Simulation summary

With LAK on r2SCAN geometries, we obtain for P42/mnm SnO$_2$ with [Mn_Sn] = 1.1×10²¹ cm⁻³ (4.17% of Sn sites) (periodic dopants in the neutral charge state, lattice vectors of the r2SCAN-relaxed undoped host, spin-orbit effects omitted) (remark: not checked against measurements) a mean energy of the majority-spin Mn d level in the conduction band above the valence band edge of 2.25 eV, a bottom edge of the Mn d level (majority spin) in the CB relative to the VBM of 2.19 eV, an E$_{top}$ − E$_{VBM}$ of the majority-spin Mn d resonance in the conduction band of 2.30 eV, an electron filling of the spin-majority Mn d-derived level in the conduction band of 0.0 % and a localisation on the Mn atom of the majority-spin Mn d band in the conduction band of 59 %.